monoclinic HfO2(-111), starting from the bare surface, with 2 Cl put in place of O at 0.8 per nm², recoil ejection of HfCl from the surface, Hf at z_top − 1.77 Å (z_top = highest atom), HfCl kicked as one unit along the outward normal with its shared ligands, bonded to the surface via 5 Hf-O, 1 Hf-Cl and 1 Cl-Hf, A = 1.31 nm², T = 0 K, 19.6 eV recoil, single trajectory, fragment = kicked atoms + ligands that went with them − any that came off; r²SCAN molecular dynamics (remark: may be off, as the trajectory didn't conserve energy well); F_restore on the departing fragment, t = 150.36 fs -7.70 eV/Å; F_restore on the departing fragment, t = 199.95 fs -0.80 eV/Å; F_restore on the departing fragment, t = 243.04 fs 1.29 eV/Å; F_restore on the departing fragment, t = 290.26 fs 3.32 eV/Å; F_restore on the departing fragment, t = 348.41 fs -10.23 eV/Å